First-principles data

[r2SCAN meta-GGA] ZrCo2Si (#63): Zr NQCC (absolute value) = 12.6 MHz, highest ν_NQR(Zr) = 3.50 MHz, principal component of the electric field gradient at the silicon site = 2.29 ×10²¹ V/m², EFG asymmetry parameter η at the Si site = 0.20
[r2SCAN+rVV10] BiMg (#12): Bi NQCC (absolute value) = 518 MHz, highest ν_NQR(Bi) = 79.2 MHz
[r2SCAN meta-GGA] NbTa2Ti2B6 (#65): Ta NQCC (absolute value) = 657 MHz, highest ν_NQR(Ta) = 138 MHz, principal component of the electric field gradient at the niobium site = 5.67 ×10²¹ V/m², EFG asymmetry parameter η at the Nb site = 0.59, Nb NQCC (absolute value) = 43.9 MHz, highest ν_NQR(Nb) = 7.11 MHz
[r2SCAN meta-GGA] AlNi3Ti2 (#65): Al NQCC (absolute value) = 7.19 MHz, highest ν_NQR(Al) = 2.04 MHz
[r2SCAN meta-GGA] LiCeCuS3 (P21/m): Cu NQCC (absolute value) = 1.33 MHz, highest ν_NQR(Cu) = 0.737 MHz
[r2SCAN meta-GGA] Mg2AuAl3 (P63/mmc): Al NQCC (absolute value) = 1.91 MHz, highest ν_NQR(Al) = 0.538 MHz
[r2SCAN+rVV10] EuSHBr (#186): H NQCC (absolute value) = 0.155 MHz, highest ν_NQR(H) = 0.116 MHz, principal component of the electric field gradient at the sulfur site = 16.3 ×10²¹ V/m², EFG asymmetry parameter η at the S site = 0.00, S NQCC (absolute value) = 27.3 MHz, highest ν_NQR(S) = 13.6 MHz
[r2SCAN+rVV10] C7H5Cl2NO (Cc): N NQCC (absolute value) = 2.77 MHz, highest ν_NQR(N) = 2.54 MHz